Task: estimate the r2SCAN+rVV10 result for EtSH adsorbed on β-Si3N4(0001) with 6.0 Si-H and 6.0 NH per nm² (coverage 0.67 per nm², intact).
Answer: N-H(surf)···S hydrogen bond length (shortest, H···S) 2.60 Å

Q: What does r2SCAN+rVV10 give for aniline adsorbed on fluorinated rutile GeO2(110), with 5.6 terminal F and 5.6 bridging F per nm² (coverage 0.93 per nm², intact) (remark: the gap nearly closes, so it's sensitive to the cell and method)?
A: The N-H(ads)···F hydrogen bond length (shortest, H···F) is 2.08 Å, the maximum adsorption-induced C–N bond length change is -0.041 Å and the largest Δr(C–C) upon adsorption is 0.017 Å.